Calculated properties

We ran PBEsol on a neutral missing nitrogen atom (V<sub>N</sub>) in trigonal NbHfN<sub>2</sub> (space group P3m1) (simulation box of 36 atoms) and found that its mean radial displacement of the defect's first coordination shell (positive outward) is 0.011 Å and its displacement d<sub>max</sub> of the most displaced host atom is 0.081 Å.

When a neutral Cu vacancy in LiYCu4 (space group F-43m) (24-atom cell) is calculated with PBEsol, the mean radial displacement of the defect's first coordination shell (positive outward) is 0.022 Å and the displacement d<sub>max</sub> of the most displaced host atom is 0.064 Å.